{"formula": "InP", "sg": "No. 216", "case": "substitutional O on the P site at a perfect screw dislocation, Burgers vector 1/2⟨110⟩, line along ⟨110⟩, core structure: glide set, reconstructed with a double period, one defect per 16.7 Å of line", "xc": "dielectric-dependent r2SCAN hybrid on r2SCAN geometries", "remark": "the same calculation in r2SCAN missed its lab check in Si", "segregation energy to the dislocation for charge state +1, sign chosen so that positive means attraction [eV]": 1.38}